HfCl4 adsorbed on a full inhibitor layer of (dimethylamino)dimethyl(3,3,3-trifluoropropyl)silane (bound by SiMe2(C2H4CF3)(NMe2) + H* → SiC5H10F3* + C2H7N; 2.1 per nm²), less one molecule per cell, on a-SiO₂ (4.1 OH/nm²) (1.45 nm² cell, gas at 10 Pa) was studied in transition-state theory on r²SCAN+rVV10 (remark: not checked against measurements; one patch of a glass that a learned potential made; the slab has a lower form; with estimated vibrations), where its log₁₀ of the equilibrium fractional surface coverage of the undissociated molecule at 250 °C, reactions excluded equals -4.7.
Within transition-state theory on optB88-vdW//r²SCAN+rVV10, diethylzinc adsorbed on a full inhibitor layer of butanethiol (bound by BuSH → C4H9S* + ½ H2; 5.6 per nm²), less one molecule per cell, on bare TiN(100) (1.78 nm² cell, gas at 10 Pa) (remark: not checked against measurements; the reference layer relaxed to a lower form; with estimated vibrations) is found to have a log₁₀ of the equilibrium fractional surface coverage of the undissociated molecule at 250 °C, reactions excluded of -7.6.
Tricarbonyl(trimethylenemethane)ruthenium adsorbed on a full inhibitor layer of ethanol (bound by EtOH + OH* → C2H5O* + H2O; 5.7 per nm²) on wurtzite-type CoO(0001) surface with a bridging OH coverage of 5.7 nm⁻² (model of the native oxide of Co) (1.40 nm² cell, gas at 10 Pa) was studied in transition-state theory on rev-vdW-DF2//r²SCAN+rVV10 (remark: not checked against measurements; this method nearly closes the oxide's gap; with estimated vibrations), where its log₁₀ of the equilibrium fractional surface coverage of the undissociated molecule at 250 °C, reactions excluded equals -11.5.
Bis(ethylcyclopentadienyl)ruthenium adsorbed on a full inhibitor layer of butanethiol (bound by BuSH → C4H9S* + ½ H2; 5.0 per nm²), less one molecule per cell, on (110)-oriented Mo with a (2×1) superstructure of O in threefold hollows (one O per two surface Mo atoms) (1.82 nm² cell, gas at 10 Pa) was studied in transition-state theory on r²SCAN+rVV10 (remark: not checked against measurements; a better pose may have been missed; the reference layer relaxed to a lower form; with estimated vibrations), where its log₁₀ of the equilibrium fractional surface coverage of the undissociated molecule at 250 °C, reactions excluded equals -9.0.
Within transition-state theory on rev-vdW-DF2//r²SCAN+rVV10, HfCl4 adsorbed on a full inhibitor layer of benzenethiol (bound by PhSH → C6H5S* + ½ H2; 1.9 per nm²), less one molecule per cell, on Ru(0001) (clean surface) (1.57 nm² cell, gas at 10 Pa) (remark: not checked against measurements; with estimated vibrations) is found to have a log₁₀ of the equilibrium fractional surface coverage of the undissociated molecule at 250 °C, reactions excluded of 0.0.
H2 adsorbed on AlN(0001), with NH2 on three in four of the top Al atoms and NH3 on the rest, carrying the product of N-H* + Ru(EtCp)(NC4H4) → N-Ru(EtCp)* + pyrrole (1.00 nm² cell, gas at 10 Pa) was studied in transition-state theory on optB88-vdW//r²SCAN+rVV10 (remark: not checked against measurements; the polar slab has an unscreened field; the precursor's own reaction is doubtful), where its log₁₀ of the equilibrium fractional surface coverage of the undissociated molecule at 250 °C, reactions excluded equals -7.1.
H2 adsorbed on amorphous TiO₂ at 4.1 OH per nm² with surface O-MoOCl₃* formed via O-H* + MoOCl₄ → O-MoOCl₃* + HCl (1.46 nm² cell, gas at 10 Pa) was studied in transition-state theory on rev-vdW-DF2//r²SCAN+rVV10 (remark: not checked against measurements; one patch of a glass that a learned potential made), where its log₁₀ of the equilibrium fractional surface coverage of the undissociated molecule at 250 °C, reactions excluded equals -7.6.
MoCl5 adsorbed on a full inhibitor layer of trimethoxy(propyl)silane (bound by Si(nPr)(OMe)3 + H* → SiC5H13O2* + CH4O; 2.0 per nm²), less one molecule per cell, on amorphous WO₃ with an OH density of 4.1 nm⁻², as a model of native W oxide (1.46 nm² cell, gas at 10 Pa) was studied in transition-state theory on optB88-vdW//r²SCAN+rVV10 (remark: not checked against measurements; one patch of a glass that a learned potential made; with estimated vibrations), where its log₁₀ of the equilibrium fractional surface coverage of the undissociated molecule at 400 °C, reactions excluded equals -5.7.
MoCl5 adsorbed on a full inhibitor layer of butanethiol (bound by BuSH → C4H9S* + ½ H2; 6.1 per nm²) on Co(0001) (clean surface) (1.47 nm² cell, gas at 10 Pa) was studied in transition-state theory on optB88-vdW//r²SCAN+rVV10 (remark: not checked against measurements; the adsorbed precursor is ionized, so this holds only at about one per cell; with estimated vibrations), where its log₁₀ of the equilibrium fractional surface coverage of the undissociated molecule at 400 °C, reactions excluded equals -4.9.
Within transition-state theory on HSE06-D3(BJ)//r²SCAN+rVV10, tetraisopropoxohafnium adsorbed on a full inhibitor layer of aniline (bound by aniline + OH* → C6H6N* + H2O; 4.2 per nm²), less one molecule per cell, on a-HfO₂ (6.7 OH/nm²) (1.19 nm² cell, gas at 10 Pa) (remark: not checked against measurements; crowded by its periodic images; one patch of a glass that a learned potential made; with estimated vibrations) is found to have a log₁₀ of the equilibrium fractional surface coverage of the undissociated molecule at 250 °C, reactions excluded of -5.8.
Within transition-state theory on rev-vdW-DF2//r²SCAN+rVV10, bis(ethylbenzene)molybdenum adsorbed on H-terminated 4H-SiC(0001) (one H per surface Si atom) (0.98 nm² cell, gas at 10 Pa) (remark: not checked against measurements; a structure isn't fully relaxed; crowded by its periodic images; on the hexagonally stacked one of this polytype's two terraces) is found to have a log₁₀ of the equilibrium fractional surface coverage of the undissociated molecule at 250 °C, reactions excluded of -7.5.
Within transition-state theory on ωB97M-V//r²SCAN+rVV10, bis(ethylcyclopentadienyl)ruthenium adsorbed on a full inhibitor layer of pinacolborane (bound by HBpin + H* → BC6H12O2* + H2; 1.7 per nm²) on amorphous Si3N4 with 4.3 NH2 and 4.3 NH per nm² (1.16 nm² cell, gas at 10 Pa) (remark: not checked against measurements; one patch of a glass that a learned potential made; the slab has a lower form; with estimated vibrations) is found to have a log₁₀ of the equilibrium fractional surface coverage of the undissociated molecule at 250 °C, reactions excluded of -6.5.